{"compound": "In-Zn-O in the amorphous phase (In:Zn at. ratio 1:1)", "system": "O atom (bonded to 2 In and 1 Zn at 2.07 to 2.27 Å), quenched sample no. 3, free of defects", "method": "r²SCAN", "remark": "such values missed their lab check; a learned potential made the glass; the sign means little, as η is near 1", "C_Q (e²qQ/h) of ¹⁷O [MHz]": -3.65, "electric field gradient asymmetry parameter": 0.99}
{"compound": "amorphous InGaZnO4 of low density (5.53 g/cm³)", "system": "O atom (bonded to 1 Ga and 3 Zn at 1.92 to 2.00 Å), defect-free, quenched sample 8", "method": "LAK on r²SCAN geometries", "remark": "such values missed their lab check; a learned potential made the glass", "C_Q (e²qQ/h) of ¹⁷O [MHz]": -1.37}
{"compound": "WCl6 adsorbate on a clean NiSi(010) substrate, space group Pnma (No. 62, standard setting), b shortest", "system": "intact molecule, surface coverage 0.89 nm^-2", "method": "r²SCAN+rVV10", "remark": "not checked against measurements; the thin slab distorts; the surface is metastable, as it has a lower form; at best metastable, as a reacted form is lower in r2SCAN+rVV10", "energy of adsorption, negative when adsorption is favorable [eV]": -3.53}
{"compound": "TS2 structure for aqueous-phase Si–Sn scission of Si(OH)3-SnH3 (a molecular model of SiGeSn) by the OH⁻ anion", "system": "3 further explicit waters, etchant at 1 mol/L, associative path; at this point: Si-Sn breaks", "method": "B3LYP-D4/C-PCM", "d(Si–Sn) for the bond to the leaving group [Å]": 2.882, "magnitude of the imaginary wavenumber [cm-1]": 134}
{"compound": "TaSi2 (tantalum disilicide)", "space_group": "P6222", "system": "vacancy-mediated migration of cobalt, occupying the Ta lattice site, associated with a missing Ta atom", "method": "RPBE on r²SCAN geometries", "remark": "not checked against measurements; an upper bound; a lower path may be missing; activation energies built on it missed their lab check", "migration barrier Em (∥ [001]) [eV]": 4.99, "upper bound on the 3D migration barrier [eV]": 5.22, "highest saddle-point energy for solute jumps, relative to the most stable solute–vacancy pair [eV]": 2.82}
{"compound": "gas-phase EI fragmentation FeF(CO) + e⁻ → [Fe(CO)]⁺ + F + 2e⁻", "method": "B2GP-PLYP-D3(BJ)//ωB97X-D3(BJ)", "remark": "not checked against measurements; spin-contaminated", "thermochemical threshold at 0 K [eV]": 12.35}
{"compound": "the gas-phase dissociative ionization e⁻ + AsMe2(iPr) → AsMe2⁺ + iPr + 2 e⁻", "method": "PBE0-D3(BJ)//ωB97X-D3(BJ)", "remark": "not checked against measurements", "thermochemical threshold at 0 K [eV]": 10.28}
{"compound": "reaction Al(CH3CH(CH2)CH3)(Me-amd)* → Al(Me-amd)* + CH3CH(CH2)CH3* on Al-terminated RuAl(100)", "system": "Me-amd: N,N'-dimethylacetamidinate", "method": "harmonic transition-state theory on optB88-vdW//rev-vdW-DF2", "remark": "the same calculation in rev-vdW-DF2 missed its lab check on barriers; the barrier may be far too high, as the path may not begin at the reactant's lowest pose", "log₁₀ of the forward rate constant kf (s⁻¹) at 200 °C": 0.0, "log₁₀ of the forward rate constant kf (s⁻¹) at 300 °C": 2.5, "log₁₀ of the forward rate constant kf (s⁻¹) at 400 °C": 4.2, "log₁₀(k_−1/s⁻¹), reverse step, per site with θ = 1 for each reacting adsorbate, T = 300 °C": 4.8}
{"compound": "a shorted capacitor of polar (Pca21) Hf0.5Zr0.5O2 (001) between Mo(110) electrodes", "system": "8 cation planes thick, ordered alloy, bcc Mo strained to fit the film, abrupt single-domain model, polarization counted from cubic fluorite, polarized from bottom to top, with one O vacancy between cation planes 2 and 3 from the bottom, on a site that is fourfold in the bulk, one per 79 Å², neutral cell, planes counted from the interface that the polarization points away from", "method": "r²SCAN+rVV10", "remark": "not checked against measurements", "N(EF) in cation plane 1 [per eV per cation]": 0.099, "N(EF) in cation plane 2 [per eV per cation]": 0.066, "N(EF) in cation plane 3 [per eV per cation]": 0.054, "N(EF) in cation plane 4 [per eV per cation]": 0.0023, "N(EF) in cation plane 5 [per eV per cation]": 0.00021, "N(EF) in cation plane 6 [per eV per cation]": 0.00069}
{"compound": "SiF2 on (2×1) Si0.5Ge0.5(100) with the dimer dangling bonds saturated by hydrogen, one H per dimer atom", "system": "coverage 0.82 per nm², reacted: its Si on 1 Ge and 1 Si, inserted into a surface bond, and in the surface 1 Ge-Si bond opened", "method": "RPBE-D3//r²SCAN+rVV10", "remark": "not checked against measurements; one random arrangement of the alloy; other products may be lower", "energy of reactive adsorption from the gas phase, negative for exothermic adsorption [eV]": -1.66}
{"compound": "OH-terminated amorphous Al2O3 (7.2 OH nm⁻²)", "system": "reaction MoCl5 → MoCl4* + Cl* at a full inhibitor layer of acetic acid (bound by AcOH + OH* → C2H3O2* + H2O; 5.4 per nm²), less one molecule per cell,, A = 1.11 nm², P = 10 Pa", "method": "transition-state theory on r²SCAN+rVV10", "remark": "not checked against measurements; a structure isn't fully relaxed; from a constrained structure, not a true saddle; one patch of a glass that a learned potential made; the product can fall back, so it assumes a further step that takes 1 s; the reference layer relaxed to a lower form; the slab has a lower form; with estimated vibrations", "log10 of net reaction events per site per second at 250 °C, disregarding competing reactions": -28.0, "log10 of net reaction events per site per second at 400 °C, disregarding competing reactions": -24.8, "log10 of net reaction events per site per second at 550 °C, disregarding competing reactions": -22.8}
{"compound": "AlN (aluminum nitride)", "space_group": "P63mc", "system": "periodically ordered alloy containing 1 Ge_Al per 8 Al lattice sites, wurtzite, charge-neutral Al7GeN8 supercell, space group P3m1, uniaxial tension along [0001], other stress components relaxed", "method": "HSE06 on r²SCAN geometries", "remark": "not checked against measurements; earlier instabilities weren't tested", "ideal tensile strength estimated at the r2SCAN peak strain [GPa]": 30.5}
{"compound": "antipolar orthorhombic (Pbca) HfO2 with Sr on 3.12% of the cation sites and compensating vacancies on 1.56% of the O sites", "system": "clamped to the polar phase's (111) plane at +3% biaxial strain, in its own lowest orientation, one quasi-random Hf31SrO63 cell", "method": "LDA", "remark": "not checked against measurements", "min(apc, bpc, cpc) [Å]": 5.043, "intermediate pseudo-cubic cell parameter [Å]": 5.079, "longest edge of the pseudocubic cell [Å]": 5.254}
{"compound": "solid Hf(C8H14NO2)2(OiPr)2 (C8H14NO2 has SMILES CCN(CC)C(=O)C=C(C)[O-])", "system": "hypothetical molecular crystal built by substitution into the Zr analogue's structure, P21/c, 4 f.u. per primitive cell", "method": "rev-vdW-DF2", "mass per unit volume [g/cc]": 1.566, "length of the crystallographic unique axis [Å]": 15.764}
{"compound": "CCN(a) → CN(a) + C(a) on TiAl(110) (γ phase, Al-terminated)", "method": "RPBE//rev-vdW-DF2", "energy barrier for the surface reaction from the adsorbed initial state [eV]": 1.17}
{"compound": "aqueous conversion of [Zr(H3SiO4)2(OH)2(H2O)3] (pentagonal bipyramidal, singlet, ligand bound by 2 O, protonated at O ×6) to [Zr(H3SiO4)2(OH)2(H2O)2] (octahedral, singlet, ligand bound by 2 O, protonated at O ×6)", "system": "balanced by liquid water; ligand, in any protonation state: silicate", "method": "LC-ωPBE-D3(BJ)/SMD//B3LYP-D4 with no outer waters", "remark": "not checked against measurements", "standard ΔG at 25 °C [kJ/mol]": -23.7}
{"compound": "NF + O⁻ channel of DEA to gaseous FNO", "method": "ωB97M-V//ωB97X-D3(BJ)", "remark": "not checked against measurements", "thermochemical threshold at 0 K [eV]": 4.31}
{"compound": "gas-phase dissociative electron attachment e⁻ + BCl(NMe2) → BCl + NMe2⁻", "method": "ωB97M-V//ωB97X-D3(BJ)", "remark": "not checked against measurements", "thermochemical threshold at 0 K [eV]": 3.09}
{"compound": "cleavage of the Si–Si bond in the Si cluster model SiH(OH)2-SiH3 by aqueous F⁻", "system": "1 M etchant, 3 more waters treated explicitly, associative channel", "method": "PBE0-D3(BJ)/SMD//B3LYP-D4", "remark": "this method missed its lab check; the change with temperature is unreliable", "log10 of the Eyring rate constant per bond (s⁻¹) at 80 °C and 1 M etchant": 4.3}
{"compound": "bilayer of WSSe (Se-W-S from the bottom) on MoSSe (S-Mo-Se from the bottom) in AbA CbC stacking", "system": "site order bottom to top, uppercase = anion, coherently strained layers", "method": "r²SCAN+rVV10", "remark": "not checked against measurements", "relative stacking energy (AbA BaB set to zero) [meV per unit cell]": 24.71, "d_int (distance between the layers' facing atomic planes) [Å]": 3.426, "electrostatic potential jump from the vacuum below to the vacuum above [mV]": 53.1, "interlayer shear frequency ωS in the rigid-layer model [cm-1]": 10.4, "ω_LBM (rigid layers) [cm-1]": 26.9, "net electron gain of the top layer from the bottom layer [×10¹² cm⁻²]": -0.80}
{"compound": "second transition state in the aqueous cleavage of the Si-O bond of Si(CH3)(OH)2-OH (a cluster model of a low-k organosilicate) by HF", "system": "3 further explicit waters, etchant at 1 mol/L, associative path; at this point: 2 H transfers", "method": "ωB97M-V/SMD//B3LYP-D4", "Wiberg index of the scissile Si–O bond to the leaving group": 0.67, "intrinsic atomic orbital (IAO) charge on the Si center [e]": 1.82, "IAO partial charge of the leaving oxygen atom [e]": -0.89}
{"compound": "solid Ga3(C6H14Sb)3(Me)6 (C6H14Sb has SMILES C[CH](C)[Sb-][CH](C)C)", "system": "molecular crystal, space group P21/c, 4 formula units per primitive cell", "method": "rev-vdW-DF2", "Ga-C bond length (avg.) [Å]": 1.997, "Ga-Sb bond length (avg.) [Å]": 2.703, "shortest H···H contact between neighboring molecules [Å]": 2.10, "closest approach of carbon and hydrogen atoms in different molecules [Å]": 2.83, "shortest C···C contact between neighboring molecules [Å]": 3.61}
{"compound": "the product complex of the gas-phase ligand exchange TaI5 + AlH3 → TaHI4 + AlH2I", "system": "singlet", "method": "ωB97M-V//ωB97X-D3(BJ)", "remark": "not checked against measurements", "H − H(separated reactants) at 298 K [kJ/mol]": -180.1}
{"compound": "oxygen vacancy in amorphous In–Ga–Zn–O (In:Ga:Zn = 3:1:2)", "system": "mean over 3 sites with 3 In around the O site, Fermi level at the conduction band minimum, against ½O2", "method": "HSE06", "remark": "a learned potential made the glass; not checked against measurements; some of its traps are shallow in r2SCAN, and may ionise in a larger cell", "E_f (q = 0) [eV]": 3.43}